Calculated properties

[r2SCAN on r2SCAN+rVV10 geometries] bare rutile TiO2(110), surface Ti atom (bonded to 5 O, and to O of the adsorbate; 1.0 Å below the adsorbate-free surface's top heavy atom) beside the adsorbed product of the step H2O → OH* + H* (H2O dissociates at a bond to H), coverage 0.87 per nm² (remark: the product may have lower forms): Bader charge of Ti (ground state) = 2.33 e